Relaxed structures from a DFT study of interstitial Cu at the Cd core of the 30° Shockley partial in CdTe (F-43m)

They can include metastable forms and reference structures, such as a clean host or a free molecule. Learned potentials proposed many of the starting structures, and made any amorphous part.

The defect in the dipole's cell (Cd288CuTe288), relaxed in r2SCAN:
577
Lattice="24.8616 -22.7179 1.0841 23.4425 22.7179 -1.3517 0 0 18.5481" pbc="T T T"
Cd 33.172 11.872 -0.666
Te 30.512 10.89 -0.551
Cd 17.075 11.756 -0.55
Te 19.802 7.059 -0.487
Te 27.879 7.092 -0.454
Cd 30.534 8.063 -0.528
Te 22.466 10.844 -0.487
Cd 25.143 11.789 -0.489
Te 17.11 14.621 -0.548
Te 25.163 14.633 -0.465
Cd 19.8 15.544 -0.472
Cd 27.845 15.579 -0.51
Cd 27.95 4.26 -0.357
Cd 22.477 7.997 -0.447
Te 19.866 18.405 -0.389
Te 27.898 18.422 -0.432
Cd 22.564 19.312 -0.379
Te 30.872 -0.499 -0.128
Cd 17.441 0.381 -0.053
Cd 25.51 0.476 -0.134
Cd 33.485 0.522 -0.126
Te 20.346 -4.24 0.131
Cd 23.005 -3.3 0.063
Cd 31.093 -3.339 0.11
Te 36.612 -4.204 0.207
Te 17.756 -8.025 0.347
Cd 36.591 -7.088 0.327
Cd 15.038 -3.243 0.347
Cd 12.412 -7.074 0.613
Cd 39.319 -3.381 0.61
Te 9.732 -8.03 0.731
Te 12.391 -4.277 0.687
Cd 7.138 -3.302 0.843
Te 47.644 -0.524 0.848
Te 39.597 -0.502 0.912
Cd 44.909 0.526 0.914
Te 7.248 -0.46 0.963
Cu 1.996 -0.296 1.096
Cd 4.69 0.58 1.097
Te 4.873 3.386 1.328
Cd 7.615 4.294 1.341
Cd 39.946 4.387 1.326
Te 7.649 7.135 1.443
Te 39.92 7.188 1.409
Cd 37.235 0.765 1.572
Te 13.112 3.182 1.622
Te 37.249 3.521 1.638
Cd 10.375 7.997 1.558
Cd 34.529 8.138 1.628
Te 34.524 10.948 1.644
Cd 13.063 11.794 1.645
Te 15.751 7.038 1.738
Cd 15.772 4.173 1.788
Te 31.893 7.123 1.788
Cd 18.431 7.974 1.824
Te 18.43 10.832 1.776
Te 26.496 10.866 1.83
Cd 21.111 11.765 1.83
Cd 29.166 11.827 1.774
Te 21.137 14.618 1.848
Te 29.176 14.66 1.808
Te 21.256 3.307 1.939
Cd 31.93 4.301 1.871
Te 23.849 7.082 1.878
Cd 26.518 8.028 1.863
Cd 23.821 15.548 1.86
Te 23.871 18.4 1.945
Cd 26.558 19.318 1.886
Cd 13.602 0.316 2.004
Te 29.304 3.3 1.969
Cd 23.922 4.243 1.972
Te 26.867 -0.48 2.194
Te 34.87 -0.494 2.204
Cd 21.5 0.48 2.177
Cd 29.516 0.475 2.176
Te 18.862 -0.478 2.261
Cd 24.396 -18.409 2.44
Te 32.486 -4.256 2.443
Te 24.371 -4.243 2.386
Cd 27.041 -3.313 2.376
Te 21.72 -19.392 2.513
Te 24.465 -15.583 2.528
Cd 27.15 -14.623 2.502
Te 27.167 -11.789 2.526
Cd 29.857 -10.865 2.542
Te 21.772 -8.013 2.545
Te 29.841 -8.019 2.497
Cd 24.444 -7.075 2.487
Cd 35.177 -3.363 2.491
Cd 18.999 -3.3 2.457
Cd 19.16 -14.601 2.624
Te 35.237 -11.856 2.625
Cd 21.81 -10.838 2.57
Cd 32.532 -7.116 2.553
Te 16.361 -4.277 2.632
Te 19.136 -11.787 2.668
Te 37.936 -8.05 2.659
Cd 16.412 -7.086 2.674
Cd 13.764 -10.844 2.849
Te 13.746 -8.034 2.915
Cd 40.633 -7.156 2.853
Te 40.69 -4.287 2.927
Cd 43.398 -3.375 3.018
Cd 11.122 -3.273 3.03
Cd 8.408 -7.081 3.058
Te 8.436 -4.258 3.147
Te 43.617 -0.518 3.217
Cd 40.991 0.515 3.231
Te 11.183 -0.469 3.331
Cd 8.59 0.558 3.262
Te 3.248 -0.518 3.381
Cd 0.582 0.549 3.537
Te 41.182 3.321 3.626
Te 8.943 3.361 3.666
Cd 38.579 8.128 3.741
Cd 11.723 4.19 3.869
Te 11.693 7.054 3.901
Te 35.895 7.222 3.937
Cd 35.849 4.426 3.969
Te 14.397 10.832 3.978
Cd 33.172 11.877 3.972
Te 17.202 3.286 4.15
Cd 14.393 7.959 4.053
Cd 30.535 8.065 4.109
Te 30.513 10.892 4.088
Cd 17.081 11.762 4.092
Te 17.111 14.625 4.091
Cd 27.841 15.603 4.131
Te 33.281 3.327 4.196
Cd 19.872 4.226 4.248
Te 19.806 7.073 4.156
Te 27.879 7.092 4.182
Cd 22.483 8.006 4.194
Te 22.469 10.851 4.152
Cd 25.146 11.796 4.151
Te 25.164 14.639 4.177
Cd 19.8 15.549 4.17
Te 27.884 18.446 4.209
Te 25.296 3.305 4.302
Cd 27.949 4.26 4.279
Te 19.863 18.406 4.252
Cd 22.554 19.35 4.272
Te 14.898 -0.495 4.514
Te 22.862 -0.471 4.506
Te 30.871 -0.498 4.51
Cd 25.512 0.477 4.5
Cd 33.484 0.521 4.512
Cd 17.522 0.478 4.585
Cd 28.402 -18.395 4.733
Te 28.411 -4.25 4.705
Cd 23.014 -3.299 4.701
Cd 31.091 -3.337 4.746
Te 25.704 -19.363 4.762
Cd 20.414 -18.418 4.85
Te 28.48 -15.565 4.819
Cd 25.822 -10.852 4.846
Te 25.796 -8.017 4.809
Cd 28.476 -7.092 4.809
Te 20.359 -4.249 4.774
Te 36.612 -4.206 4.844
Te 20.462 -15.594 4.932
Cd 23.138 -14.627 4.853
Cd 31.189 -14.647 4.853
Te 23.143 -11.798 4.885
Te 31.204 -11.8 4.864
Cd 33.909 -10.905 4.945
Te 33.906 -8.038 4.88
Cd 20.423 -7.072 4.868
Cd 17.792 -10.847 4.996
Te 17.761 -8.032 4.987
Cd 36.59 -7.09 4.962
Cd 15.021 -3.276 4.95
Te 15.114 -11.779 5.155
Cd 39.318 -3.38 5.247
Cd 12.414 -7.081 5.251
Te 12.387 -4.275 5.346
Te 9.731 -8.024 5.371
Cd 7.129 -3.299 5.472
Te 39.596 -0.501 5.539
Te 47.567 -0.511 5.511
Te 7.225 -0.455 5.563
Cd 44.921 0.486 5.562
Cd 12.491 0.314 5.836
Cd 4.654 0.59 5.821
Te 4.873 3.396 5.968
Cd 7.626 4.28 6.003
Cd 39.945 4.386 5.961
Te 39.922 7.187 6.044
Te 7.654 7.125 6.09
Cd 37.233 0.764 6.201
Te 13.024 3.175 6.19
Cd 10.381 7.975 6.242
Te 37.247 3.52 6.273
Cd 34.528 8.139 6.264
Te 34.525 10.949 6.281
Cd 13.057 11.798 6.284
Cd 15.739 4.08 6.446
Te 15.729 6.975 6.379
Te 31.892 7.123 6.425
Te 18.423 10.814 6.414
Cd 29.165 11.832 6.41
Te 29.169 14.664 6.443
Cd 31.929 4.301 6.507
Te 23.854 7.083 6.516
Cd 18.399 7.95 6.465
Cd 26.522 8.029 6.501
Te 26.497 10.866 6.467
Cd 21.103 11.761 6.469
Te 21.14 14.615 6.486
Cd 23.82 15.569 6.498
Cd 26.567 19.388 6.538
Te 21.264 3.306 6.582
Te 29.303 3.3 6.605
Cd 23.928 4.244 6.612
Te 23.884 18.418 6.58
Te 26.864 -0.48 6.831
Te 34.87 -0.496 6.841
Cd 21.511 0.478 6.813
Cd 29.513 0.474 6.813
Te 18.873 -0.471 6.897
Te 24.372 -4.242 7.027
Cd 27.041 -3.313 7.015
Cd 24.378 -18.41 7.096
Cd 27.146 -14.63 7.144
Te 29.84 -8.021 7.133
Cd 24.443 -7.074 7.126
Te 32.485 -4.256 7.078
Cd 35.176 -3.365 7.127
Cd 18.984 -3.298 7.076
Te 21.706 -19.409 7.155
Te 24.46 -15.583 7.167
Te 27.166 -11.794 7.163
Cd 29.855 -10.866 7.179
Cd 21.811 -10.839 7.209
Te 21.772 -8.014 7.187
Cd 32.53 -7.115 7.185
Cd 19.163 -14.604 7.262
Te 35.238 -11.871 7.274
Te 19.138 -11.789 7.307
Te 37.933 -8.049 7.297
Cd 16.413 -7.072 7.303
Te 16.348 -4.267 7.263
Cd 13.764 -10.84 7.485
Cd 40.629 -7.155 7.491
Te 13.748 -8.031 7.554
Te 40.685 -4.287 7.564
Cd 8.399 -7.076 7.698
Cd 43.392 -3.366 7.656
Cd 11.078 -3.218 7.66
Te 8.413 -4.256 7.784
Te 43.58 -0.513 7.862
Cd 8.62 0.433 7.892
Cd 40.965 0.52 7.873
Te 3.245 -0.475 8.025
Te 11.206 -0.484 8.149
Cd 0.602 0.506 8.093
Te 8.917 3.283 8.315
Te 41.175 3.324 8.265
Cd 38.58 8.129 8.376
Cd 11.695 4.041 8.53
Cd 35.848 4.427 8.604
Te 11.699 6.954 8.553
Te 35.895 7.222 8.572
Te 14.39 10.819 8.61
Cd 33.172 11.876 8.608
Cd 14.371 7.944 8.676
Cd 30.535 8.065 8.746
Te 30.512 10.892 8.723
Cd 17.074 11.756 8.724
Te 17.109 14.62 8.726
Te 17.188 3.234 8.795
Te 33.28 3.327 8.832
Te 19.802 7.059 8.787
Te 27.88 7.092 8.821
Cd 22.477 7.999 8.827
Te 22.468 10.846 8.787
Cd 25.143 11.797 8.786
Te 25.164 14.64 8.809
Cd 19.798 15.552 8.802
Cd 27.839 15.613 8.767
Te 27.885 18.452 8.849
Te 25.297 3.305 8.941
Cd 19.843 4.208 8.877
Cd 27.95 4.259 8.917
Te 19.866 18.408 8.884
Cd 22.554 19.372 8.9
Te 14.845 -0.55 8.974
Te 22.859 -0.47 9.148
Te 30.869 -0.501 9.145
Cd 25.511 0.476 9.14
Cd 33.481 0.521 9.146
Cd 17.433 0.381 9.221
Te 28.413 -4.252 9.343
Cd 23.005 -3.3 9.337
Te 25.7 -19.386 9.394
Cd 28.391 -18.412 9.388
Te 25.797 -8.018 9.446
Cd 28.477 -7.094 9.447
Te 20.346 -4.24 9.405
Cd 31.093 -3.34 9.385
Cd 20.411 -18.421 9.483
Te 28.476 -15.576 9.458
Cd 23.137 -14.628 9.494
Cd 31.178 -14.648 9.488
Te 23.144 -11.799 9.523
Te 31.201 -11.8 9.5
Cd 25.823 -10.854 9.483
Te 33.902 -8.03 9.516
Cd 20.418 -7.063 9.505
Te 36.608 -4.207 9.482
Te 20.462 -15.596 9.571
Cd 33.901 -10.892 9.576
Cd 17.791 -10.842 9.631
Te 17.756 -8.026 9.62
Cd 36.589 -7.09 9.601
Cd 15.033 -3.243 9.62
Te 15.114 -11.779 9.791
Cd 12.41 -7.071 9.888
Cd 39.314 -3.381 9.883
Te 9.729 -8.027 10.004
Te 12.386 -4.275 9.961
Cd 7.127 -3.277 10.119
Te 47.572 -0.496 10.124
Te 39.58 -0.501 10.183
Te 7.213 -0.443 10.236
Cd 44.923 0.48 10.188
Cd 4.582 0.505 10.369
Te 4.859 3.337 10.605
Cd 7.586 4.266 10.614
Cd 39.941 4.388 10.598
Te 7.645 7.114 10.718
Te 39.919 7.189 10.682
Cd 37.22 0.767 10.841
Cd 10.366 7.988 10.831
Te 13.106 3.182 10.896
Te 37.243 3.522 10.911
Cd 34.53 8.137 10.902
Te 34.525 10.947 10.917
Cd 13.059 11.79 10.919
Te 15.75 7.038 11.012
Te 18.431 10.833 11.049
Cd 29.165 11.835 11.045
Cd 15.767 4.172 11.062
Cd 31.931 4.3 11.144
Te 31.894 7.122 11.06
Cd 18.43 7.975 11.098
Cd 26.518 8.029 11.136
Te 26.497 10.866 11.102
Cd 21.112 11.771 11.103
Te 21.142 14.623 11.119
Te 29.173 14.667 11.076
Cd 23.823 15.572 11.128
Te 21.256 3.306 11.213
Te 29.305 3.3 11.243
Cd 23.921 4.242 11.246
Te 23.85 7.082 11.152
Te 23.884 18.421 11.207
Cd 26.566 19.39 11.176
Cd 13.587 0.315 11.276
Te 18.859 -0.478 11.534
Te 26.867 -0.481 11.468
Te 34.86 -0.497 11.479
Cd 21.498 0.479 11.451
Cd 29.516 0.474 11.45
Cd 24.379 -18.422 11.716
Te 32.484 -4.259 11.718
Te 24.371 -4.243 11.66
Cd 18.998 -3.3 11.73
Cd 27.04 -3.314 11.65
Te 21.703 -19.412 11.79
Te 24.46 -15.591 11.803
Cd 27.145 -14.632 11.779
Te 27.165 -11.795 11.801
Cd 29.855 -10.869 11.817
Cd 21.809 -10.837 11.843
Te 21.772 -8.013 11.819
Te 29.84 -8.023 11.772
Cd 24.443 -7.075 11.761
Cd 32.53 -7.119 11.828
Cd 35.175 -3.366 11.766
Cd 19.161 -14.603 11.897
Te 35.234 -11.864 11.899
Te 19.136 -11.788 11.941
Te 37.933 -8.054 11.933
Cd 16.412 -7.087 11.947
Te 16.359 -4.277 11.904
Cd 13.764 -10.845 12.122
Cd 40.629 -7.157 12.125
Te 13.746 -8.035 12.188
Te 40.685 -4.289 12.199
Cd 8.404 -7.074 12.331
Cd 43.392 -3.367 12.285
Cd 11.117 -3.27 12.306
Te 8.43 -4.252 12.417
Te 43.577 -0.514 12.493
Cd 8.563 0.536 12.54
Cd 40.962 0.521 12.507
Te 11.17 -0.467 12.61
Te 3.239 -0.475 12.688
Cd 0.598 0.507 12.704
Te 8.934 3.345 12.939
Te 41.174 3.325 12.901
Cd 38.58 8.127 13.016
Cd 11.71 4.184 13.143
Cd 35.849 4.425 13.245
Te 11.689 7.049 13.174
Te 35.895 7.221 13.212
Cd 33.173 11.876 13.244
Cd 14.388 7.956 13.326
Te 14.395 10.83 13.252
Te 17.201 3.285 13.423
Te 19.806 7.072 13.43
Cd 30.535 8.063 13.381
Te 22.468 10.85 13.424
Te 30.513 10.89 13.356
Cd 17.078 11.761 13.364
Cd 25.146 11.795 13.421
Te 17.11 14.623 13.363
Te 25.165 14.638 13.441
Cd 19.799 15.549 13.437
Cd 27.841 15.603 13.402
Te 33.28 3.328 13.471
Cd 19.871 4.225 13.521
Te 27.88 7.092 13.455
Cd 22.482 8.005 13.467
Te 19.862 18.406 13.518
Te 27.888 18.445 13.482
Cd 22.553 19.349 13.528
Te 25.296 3.305 13.575
Cd 27.949 4.259 13.553
Te 14.893 -0.497 13.783
Te 22.862 -0.471 13.778
Te 30.869 -0.499 13.785
Cd 25.512 0.477 13.774
Cd 33.482 0.522 13.787
Cd 17.517 0.477 13.857
Te 25.698 -19.387 14.027
Cd 28.391 -18.415 13.997
Te 28.411 -4.251 13.98
Te 20.358 -4.249 14.047
Cd 23.013 -3.3 13.974
Cd 31.09 -3.338 14.021
Cd 20.409 -18.419 14.111
Te 28.48 -15.58 14.091
Cd 31.185 -14.655 14.122
Cd 23.134 -14.625 14.121
Te 31.204 -11.807 14.137
Cd 25.82 -10.852 14.118
Te 25.796 -8.017 14.083
Cd 20.422 -7.072 14.142
Cd 28.475 -7.092 14.083
Te 36.612 -4.206 14.118
Te 20.459 -15.594 14.207
Te 23.141 -11.796 14.158
Cd 33.907 -10.909 14.218
Te 33.906 -8.041 14.154
Cd 36.589 -7.091 14.236
Cd 15.02 -3.276 14.223
Cd 17.792 -10.848 14.269
Te 17.761 -8.033 14.26
Te 15.114 -11.78 14.429
Cd 12.414 -7.082 14.523
Cd 39.319 -3.38 14.519
Te 9.731 -8.026 14.64
Te 12.386 -4.276 14.618
Cd 7.133 -3.297 14.748
Te 47.555 -0.509 14.735
Te 39.602 -0.502 14.832
Cd 44.911 0.489 14.813
Te 7.225 -0.456 14.877
Cd 4.631 0.58 14.93
Cd 12.489 0.314 15.108
Te 4.866 3.375 15.242
Cd 39.944 4.385 15.237
Cd 7.617 4.271 15.27
Te 39.921 7.187 15.321
Te 7.65 7.118 15.362
Cd 37.237 0.761 15.487
Te 13.024 3.175 15.461
Cd 10.378 7.972 15.514
Cd 34.528 8.138 15.539
Te 37.247 3.518 15.55
Te 34.525 10.948 15.554
Cd 13.056 11.797 15.557
Cd 15.739 4.079 15.719
Te 15.727 6.974 15.653
Te 31.892 7.123 15.698
Cd 18.398 7.948 15.738
Te 18.421 10.812 15.687
Te 26.496 10.864 15.739
Cd 21.1 11.755 15.741
Cd 29.166 11.823 15.681
Te 29.174 14.655 15.71
Cd 31.929 4.301 15.782
Te 23.853 7.082 15.789
Cd 26.522 8.027 15.773
Te 21.134 14.61 15.756
Cd 23.818 15.543 15.764
Te 23.874 18.397 15.838
Cd 26.558 19.33 15.814
Te 21.264 3.306 15.855
Te 29.303 3.301 15.88
Cd 23.928 4.243 15.885
Te 26.864 -0.48 16.105
Te 34.869 -0.495 16.115
Cd 21.511 0.477 16.085
Cd 29.513 0.475 16.089
Te 18.873 -0.472 16.168
Cd 24.373 -18.404 16.332
Te 24.371 -4.242 16.3
Cd 18.983 -3.298 16.35
Cd 27.041 -3.313 16.289
Te 21.703 -19.407 16.422
Te 24.458 -15.58 16.436
Cd 27.146 -14.631 16.405
Te 27.166 -11.794 16.435
Cd 29.855 -10.866 16.449
Te 29.841 -8.021 16.406
Cd 24.443 -7.074 16.399
Te 32.486 -4.256 16.353
Cd 35.177 -3.364 16.401
Cd 19.162 -14.603 16.535
Te 35.237 -11.874 16.548
Cd 21.81 -10.838 16.482
Te 21.772 -8.014 16.461
Cd 32.53 -7.115 16.458
Te 16.348 -4.268 16.536
Te 19.137 -11.788 16.582
Te 37.934 -8.048 16.571
Cd 16.413 -7.072 16.576
Cd 13.764 -10.841 16.759
Te 13.749 -8.032 16.827
Cd 40.631 -7.156 16.763
Te 40.69 -4.286 16.838
Cd 43.398 -3.375 16.924
Cd 11.085 -3.218 16.935
Cd 8.404 -7.084 16.97
Te 8.422 -4.264 17.055
Te 43.618 -0.518 17.143
Cd 8.645 0.452 17.168
Cd 40.993 0.516 17.156
Te 3.232 -0.507 17.333
Te 11.221 -0.485 17.431
Te 41.182 3.323 17.539
Te 8.924 3.295 17.588
Cd 38.579 8.129 17.651
Cd 11.706 4.046 17.804
Te 11.7 6.957 17.827
Te 35.895 7.222 17.848
Cd 35.85 4.426 17.88
Cd 14.373 7.947 17.95
Te 14.391 10.821 17.884
Te 17.19 3.234 18.067
Te 33.281 3.328 18.108
Cd 19.844 4.208 18.15
Te 14.854 -0.55 18.248
Te 25.297 3.305 18.215
Cd 25.423 -22.161 18.332
Te 22.859 -0.47 18.421
Cd 28.395 -18.401 18.644
Te 28.413 -4.251 18.617
Te 25.697 -19.367 18.652
Cd 20.413 -18.416 18.745
Te 28.475 -15.57 18.726
Te 25.798 -8.017 18.719
Cd 28.478 -7.092 18.72
Te 20.463 -15.593 18.846
Cd 23.138 -14.626 18.763
Cd 31.179 -14.643 18.755
Te 23.144 -11.798 18.797
Te 31.202 -11.796 18.772
Cd 25.823 -10.852 18.753
Cd 33.903 -10.89 18.848
Te 33.904 -8.027 18.789
Cd 20.418 -7.063 18.779
Cd 17.791 -10.841 18.905
Te 15.114 -11.778 19.066
